Calculated properties

Calculations on wurtzite AlN doped with 8.33% Lu on the cation sites ((0001) film, +3% biaxial strain, one Al44Lu4N48 SQS, single-domain) with DFT (r2SCAN) (remark: not checked against measurements) yield an e33 of 2.33 C m⁻², an e31 of -0.47 C m⁻², an e15 of -0.09 C m⁻² and a thin-film piezoelectric stress constant e31,f (clamped) of -1.46 C m⁻².

With vdW-DF2, we obtain for CO adsorbed on bare Mo(110) (coverage 0.89 per nm², intact) a shortest bond from adsorbate C to surface Mo of 2.04 Å.

Calculations on Co migration by the vacancy mechanism in TaSi2 (P6222) (on Ta's site, paired with a vacancy of Ta) with DFT (r2SCAN) (remark: not checked against measurements) yield a solute–vacancy binding energy (positive = attractive) of 0.16 eV.

With ωB97M-V//ωB97X-D3(BJ), we obtain for the Cl⁻ + WCl(NH2)⁺ ion-pair channel of gas-phase WCl2(NH2) under electron impact (remark: not checked against measurements) a 0 K thermochemical threshold energy of 8.34 eV.

Calculations on the etch step (*O)2Si(OH)2 + HCOOH(g) → (*O)Si(OCHO)(OH)2 + *OH (HCOOH breaking the Si-O back bond) on α-quartz SiO2(0001) with 9.7 geminal silanols per nm² (1.44 nm² cell) with HSE06-D3(BJ)//r2SCAN+rVV10 with a ωB97M-V cluster correction (remark: not checked against measurements) yield a reactant adsorption energy (negative if bound) of -0.57 eV and an E_rxn (product minus isolated reactants) of 1.20 eV.

Calculations on a Ga atom (neighbours O at 1.82, 1.84 and 1.90 Å; H at 1.56 Å; nearest metal Zn at 3.09 Å; 1.56 Å from the defect) at interstitial H (charge -1; as H on metal; nearest metals Ga at 1.6 Å, Zn at 3.1 Å, Zn at 3.2 Å, Ga at 3.2 Å and Zn at 3.3 Å) in low-density a-InGaZnO4 (ρ = 5.24 g/cm³) with LAK on r2SCAN geometries (remark: such values missed their lab check; a learned potential made the glass; usually not the lowest form at this charge; the sign means little, as η is near 1) yield a ⁷¹Ga quadrupole coupling C_Q (eQV_zz/h) of 23.2 MHz and an EFG asymmetry parameter η of 0.99.

Calculations on the gas-phase dissociative electron attachment e⁻ + SnCl2(OiPr) → SnCl2⁻ + OiPr with PBE0-D3(BJ)//ωB97X-D3(BJ) (remark: not checked against measurements) yield a 0 K thermochemical threshold energy of -0.26 eV.

With rev-vdW-DF2, we obtain for SiClF3 adspecies on the Si termination of C54 TiSi2(111) (remark: this method missed its lab check) an energy of adsorption (negative = exothermic) of -0.25 eV and an E_f (vs. HF(g), SiH4(g), HCl(g), H2(g)) of -4.89 eV.

With r2SCAN + spin-orbit coupling + Boltzmann transport with a constant mean free path, we obtain for SrSn4 (Cmcm, No. 63) (r2SCAN-relaxed structure, a < c < b) (remark: the same calculation in r2SCAN missed its lab check) a weak-field ordinary Hall coefficient at 295 K with the magnetic field along the a axis of 0.924 ×10⁻¹⁰ m³/C, a low-field ordinary Hall constant at 295 K for a field applied along the b direction (positive if hole-like) of 1.89 ×10⁻¹⁰ m³/C, a normal Hall coefficient at 295 K in a weak magnetic field parallel to c (negative for n-type conduction) of -0.807 ×10⁻¹⁰ m³/C and an ordinary RH at 295 K (low-field limit, directional average, negative if electron-like) of 0.667 ×10⁻¹⁰ m³/C.

Calculations on a Cl atom (bonded to Ti, and to Al of the surface; Cl-Ti 2.47 Å, Cl-surface Al 2.27 Å) of intact adsorbed TiCl4 on pristine (0001) facet of α-phase Al2O3 (at a coverage of 0.73/nm²) with r2SCAN ΔSCF on r2SCAN+rVV10 geometries (remark: not checked against measurements; partly dissociated, with a bond stretched by over 18%) yield a Cl 2p3/2 XPS chemical shift referenced to the Cl atom bonded to Ti in the free TiCl4 molecule of -1.20 eV, an initial-state Cl 2p3/2 chemical shift referenced to Ti-bonded Cl in the free TiCl4 molecule of -0.41 eV and a Cl 2p3/2 BE shift due to final-state effects, referenced to Cl bound to Ti in TiCl4 vapor of -0.79 eV.

With DFT (r2SCAN), we obtain for tetragonal (P42/nmc) Hf0.5Zr0.5O2 with Sc on 18.8% of the cation sites and compensating vacancies on 4.69% of the O sites (stress-free, one quasi-random Hf13Zr13Sc6O61 cell) (remark: not checked against measurements; the tetragonal cell is distorted, and is tetragonal only on average; nearer to cubic than to tetragonal) a ⟨ε∞⟩ of 4.81.

With ωB97M-V//PBE0-D3(BJ), we obtain for the gas-phase reaction Ru(C2H5)Cp(CO)2 → Ru(C2H5)(CO)2 + Cp (remark: not checked against measurements; unsure, as CCSD(T) disagrees) a ΔrH(298 K) of 369.3 kJ mol⁻¹.